GGA-PBEsol run on tetragonal BAlN2 (space group P-4m2, tetragonal) finished: Debye characteristic temperature from elastic data = 1193 K
GGA-PBEsol run on tetragonal AlBP2 (space group P-4m2, tetragonal) finished: Debye characteristic temperature from elastic data = 700.8 K